Calculated properties

DFT (LDA) gives Zn2SSe [R3m] a heat of formation of -0.7 eV per atom.

DFT-PBEsol gives ordered Mg<sub>0.5</sub>Cd<sub>0.5</sub>Te [P3m1] a heat of formation of -0.6 eV per atom.